First-principles data

Crystal & Symmetry & System & Theory & Remark & Result \\
\hline
monoclinic Hf$_{2}$ZrC$_{2}$N & C2, #5 & - & PBEsol & - & electronic DOS in a window of about ±0.4 eV centered on the Fermi energy 0.194 states/eV per atom \\
L12 Pd3Au & Pm-3m & - & PBEsol & doubtful & electronic DOS in a window of about ±0.4 eV centered on the Fermi energy 1.183 states/eV per atom \\
trigonal VTi$_{2}$S$_{4}$Se$_{2}$ & P3m1, #156 & iodine-on-selenium substitution (I$_{\mathrm{Se}}$) (site 2 of 2), 1-in-8 replacement & PBE+D3(BJ) & - & electronic DOS in a window of about ±0.4 eV centered on the Fermi energy 0.410 states/eV per atom; spin polarization ratio near the Fermi energy 29.82 %; total magnetic moment per cell 4.316 μB; largest atomic spin magnetic moment 1.031 μB \\
hexagonal LaSb$_{2}$As$_{3}$ & P$\bar{6}$m2, #187 & neutral arsenic vacancy (V$_{\mathrm{As}}$) (next to 3 La and 3 Sb), 24-atom supercell & PBE & - & electronic DOS in a window of about ±0.4 eV centered on the Fermi energy 0.458 states/eV per atom \\